According to r2SCAN+rVV10, Ca7Cl4Cu6NaO12 (Amm2, No. 38) has an area-averaged γ of the equilibrium crystal shape (ECS) of 0.54 J/m2, a percentage of total facet area from the dominant form in the equilibrium morphology of 69 %, an equilibrium crystal shape (ECS) flatness of 4.59, an elongation of the equilibrium crystal habit of 1.02, a Wadell sphericity of the Wulff polyhedron of 0.64 and a ΔEf (5 nm particle) of -2.022 eV per atom.
According to r²SCAN, wurtzite ZnO (P63mc) has an area-averaged γ of the equilibrium crystal shape (ECS) of 1.25 J/m2, a percentage of total facet area from the dominant form in the equilibrium morphology of 39 %, an equilibrium crystal shape (ECS) flatness of 1 and a ΔEf (5 nm particle) of -1.512 eV per atom.
According to r2SCAN+rVV10, Cs2Mg2S3 (C2/m) has an area-averaged γ of the equilibrium crystal shape (ECS) of 0.38 J/m2, a percentage of total facet area from the dominant form in the equilibrium morphology of 35 %, an equilibrium crystal shape (ECS) flatness of 1.59, an elongation of the equilibrium crystal habit of 1.42, a Wadell sphericity of the Wulff polyhedron of 0.85 and a ΔEf (5 nm particle) of -1.489 eV per atom.
At the r2SCAN+U level, TiSnO3 (P42/n) shows an area-averaged γ of the equilibrium crystal shape (ECS) of 0.34 J/m2, a percentage of total facet area from the dominant form in the equilibrium morphology of 75 %, an equilibrium crystal shape (ECS) flatness of 1, an elongation of the equilibrium crystal habit of 2.62, a Wadell sphericity of the Wulff polyhedron of 0.78 and a ΔEf (5 nm particle) of -2.473 eV per atom.